DFT results

Crystal; Symmetry; System; Functional; Volume per atom [Å^3/atom]
SbTe2; C2/m; -; r2SCAN+D4; 35.9
Zr₃N; R-3c, No. 167; -; r2SCAN; 18.2
Zn₂Ir₃Nb; R-3m, No. 166; without spin polarization; r2SCAN; 14.6
InScF₄; Cmcm, No. 63; -; r2SCAN; 16.5
Be₄MgSe₂S₃; Imm2, No. 44; -; r2SCAN+rVV10; 16.9
KSbF₅; P1, No. 1; -; r2SCAN+rVV10; 16.2
CdAl4As4S; R3m; -; r2SCAN; 23.2
NaGeB₃; Cmcm, No. 63; -; r2SCAN+rVV10; 12.4